Calculated properties

the formation of [TiCl6]²⁻ from [TiCl5(H2O)]⁻ and Cl⁻ with loss of H2O in aqueous solution was studied in ωB97M-V/SMD//B3LYP-D4 with 12 explicit outer waters plus a DLPNO-CCSD(T) correction found without them (remark: the same calculation in ωB97M-V/SMD missed its lab check; the method's mean absolute error on like measurements is 2.3 log units), where its log10 of the binding constant at 25 °C equals -3.2.
Within r²SCAN ΔSCF on r²SCAN+rVV10 geometries, a C atom (bonded to 3 H and N; one of 2 alike) of intact adsorbed SiMe3(NMe2) on clean Al(111) (adsorbate coverage of 0.91 per nm²) (remark: not checked against measurements; the hole is probably overscreened in this small cell) is found to have a core-level C 1s binding-energy shift (relative to C bonded to 3 H and N in gaseous SiMe3(NMe2), after adding the adsorbate-free surface's work function) of -0.63 eV and a final-state (screening) part of the C 1s shift (relative to C bonded to 3 H and N in gaseous SiMe3(NMe2), after adding the adsorbate-free surface's work function) of -2.16 eV.
Ni(dmap)2 adsorbed on Ni-terminated δ-Ni2Si(100) (axes b < a < c) (dmap: 1-dimethylamino-2-propoxide) was studied in optB88-vdW//rev-vdW-DF2 (remark: the same calculation in rev-vdW-DF2 missed its lab check), where its adsorption energy (negative if bound) equals -2.81 eV and its formation energy (against Ni(s), CH4(g), H2O(g), NH3(g) and H2(g)) equals 6.75 eV.
Within r²SCAN+rVV10 with HSE06 band edges, Ru on Mo's site in 2H-MoS2 (P63/mmc) (remark: a lower state may be missing) is found to have a lowest stable charge of -1 e.
Mg single atom on freestanding graphene with a V_6 hole (one C6 ring removed) edged by 6 substitutional O atoms was studied in rev-vdW-DF2 on r²SCAN+rVV10 geometries (remark: not checked against measurements), where its barrier to pass through the sheet from where it lands equals 0.30 eV.
the gas-phase dissociation Au(CNMe) → Au + CNMe (CNMe: methyl isocyanide) was studied in r²SCAN-D4//ωB97X-D3(BJ) (remark: not checked against measurements), where its bond dissociation energy at 0 K equals 1.35 eV.
an added copper atom in borosilicate glass with B:Si = 4:15 (charge 0 e, most stable site in each amorphous cell, cell-averaged) was studied in PBEsol on r²SCAN geometries (remark: not checked against measurements; the glass is a bond-switching model), where its solution energy (against bulk Cu) equals 3.69 eV and its solution energy (against a free Cu atom) equals -0.38 eV.
BuPO3H2 adsorbed on bare TiN(100) (intact molecule, surface coverage 0.56 nm^-2) was studied in r²SCAN+rVV10 (remark: at best metastable, as a reacted form is lower in r2SCAN+rVV10), where its net Bader charge on the adsorbate equals -0.03 e and its work function change on adsorption equals 0.06 eV.